[Boltzmann equation in r2SCAN] orthorhombic Ag₂Sr₃O₅ (#71) (remark: without scattering by electrons or spins): r2SCAN Boltzmann-transport lattice thermal conductivity anisotropy (highest/lowest direction) at 300 K = 1.56, lattice thermal conductivity along the least conductive direction at 300 K (r2SCAN) = 2.95 W/(m·K), r2SCAN BTE lattice thermal conductivity at 300 K, averaged over x, y and z = 3.65 W/(m·K)